* Na$_{8}$Si$_{7}$O$_{18}$ (space group #166): r2SCAN (remark: without LO-TO splitting) highest optical phonon frequency at Γ 1122 cm-1
* beta-Bi$_{2}$Ti$_{4}$O$_{11}$: HSE06 (remark: without LO-TO splitting) highest optical phonon frequency at Γ 918 cm-1
* Sr$_{6}$CdHf(BO$_{3}$)$_{6}$ (space group #148): r2SCANh (remark: without LO-TO splitting) highest optical phonon frequency at Γ 1356 cm-1
* CdS$_{2}$O$_{3}$·2H$_{2}$O (space group #14): r2SCAN+D4 (remark: without LO-TO splitting) highest optical phonon frequency at Γ 3652 cm-1